(100)-oriented γ-CuI surface / band alignment (HSE06, as a correction to r2SCAN+rVV10) (remark: about 0.4 eV more on a face of like energy) / CBM energy above the H⁺/H₂ level at pH 7 (HSE06): 0.77 eV
silver gallium telluride AgGaTe$_2$ (space group I$\bar{4}$2d), (110) surface plane / band alignment (HSE06, as a correction to r2SCAN+rVV10) / CBM energy above the H⁺/H₂ level at pH 7 (HSE06): 0.07 eV / depth of the valence band edge below the water oxidation level at pH 7 with the HSE06 hybrid functional: 0.09 eV / min(HER margin, OER margin) at pH = 7 (HSE06, most stable surface): 0.07 eV
(001)-oriented stannite Cu$_2$ZnSiTe$_4$ surface (space group I$\bar{4}$2m) / band alignment (HSE06, as a correction to r2SCAN+rVV10) (remark: about 0.3 eV less on a face of like energy) / CBM energy above the H⁺/H₂ level at pH 7 (HSE06): 0.28 eV
copper cadmium gallium sulfide CuCdGaS$_3$ (space group Cm), (010) surface plane / band alignment (HSE06, as a correction to r2SCAN+rVV10) / CBM energy above the H⁺/H₂ level at pH 7 (HSE06): -0.14 eV / depth of the valence band edge below the water oxidation level at pH 7 with the HSE06 hybrid functional: 0.37 eV / min(HER margin, OER margin) at pH = 7 (HSE06, most stable surface): -0.14 eV
(0001)-oriented Mo$_2$Te$_3$Se surface (space group P3m1), against: water / band alignment (HSE06, as a correction to r2SCAN+rVV10) (remark: edges about 0.4 eV higher on a face of like energy) / CBM energy above the H⁺/H₂ level at pH 7 (HSE06): -0.20 eV / depth of the valence band edge below the water oxidation level at pH 7 with the HSE06 hybrid functional: -0.04 eV / lesser of the available HER and OER overpotentials in neutral water at the HSE06 level: -0.20 eV
(010)-oriented Li$_2$ZnGeO$_4$ surface (space group Pc) / band alignment (HSE06, as a correction to r2SCAN+rVV10) / CBM energy above the H⁺/H₂ level at pH 7 (HSE06): 1.52 eV / depth of the valence band edge below the water oxidation level at pH 7 with the HSE06 hybrid functional: 2.33 eV / min(HER margin, OER margin) at pH = 7 (HSE06, most stable surface): 1.52 eV
(110)-oriented B3 MgSe surface / band alignment (HSE06, as a correction to r2SCAN+rVV10) / CBM energy above the H⁺/H₂ level at pH 7 (HSE06): 0.81 eV / depth of the valence band edge below the water oxidation level at pH 7 with the HSE06 hybrid functional: 1.63 eV / min(HER margin, OER margin) at pH = 7 (HSE06, most stable surface): 0.81 eV
(130)-oriented Cu$_2$ZnGeTe$_3$S surface (space group Cm) / band alignment (HSE06, as a correction to r2SCAN+rVV10) / CBM energy above the H⁺/H₂ level at pH 7 (HSE06): -0.25 eV / depth of the valence band edge below the water oxidation level at pH 7 with the HSE06 hybrid functional: -0.34 eV / min(HER margin, OER margin) at pH = 7 (HSE06, most stable surface): -0.34 eV
magnesium zinc telluride MgZn$_2$Te$_3$ (space group Cc), (010) surface plane / band alignment (HSE06, as a correction to r2SCAN+rVV10) / CBM energy above the H⁺/H₂ level at pH 7 (HSE06): 0.73 eV / depth of the valence band edge below the water oxidation level at pH 7 with the HSE06 hybrid functional: 0.63 eV / min(HER margin, OER margin) at pH = 7 (HSE06, most stable surface): 0.63 eV
(110)-oriented zincblende MgS surface / band alignment (HSE06, as a correction to r2SCAN+rVV10) / CBM energy above the H⁺/H₂ level at pH 7 (HSE06): 1.53 eV / depth of the valence band edge below the water oxidation level at pH 7 with the HSE06 hybrid functional: 1.97 eV / min(HER margin, OER margin) at pH = 7 (HSE06, most stable surface): 1.53 eV
(102)-oriented defect chalcopyrite ZnGa$_2$Te$_4$ surface (space group I$\bar{4}$) / band alignment (HSE06, as a correction to r2SCAN+rVV10) / CBM energy above the H⁺/H₂ level at pH 7 (HSE06): 0.10 eV / depth of the valence band edge below the water oxidation level at pH 7 with the HSE06 hybrid functional: 0.32 eV / min(HER margin, OER margin) at pH = 7 (HSE06, most stable surface): 0.10 eV
(110)-oriented Cs$_2$RbSbCl$_6$ surface (space group Fm$\bar{3}$m) / band alignment (HSE06, as a correction to r2SCAN+rVV10) (remark: the crystal distorts in a learned potential) / CBM energy above the H⁺/H₂ level at pH 7 (HSE06): 2.23 eV / depth of the valence band edge below the water oxidation level at pH 7 with the HSE06 hybrid functional: 0.70 eV / min(HER margin, OER margin) at pH = 7 (HSE06, most stable surface): 0.70 eV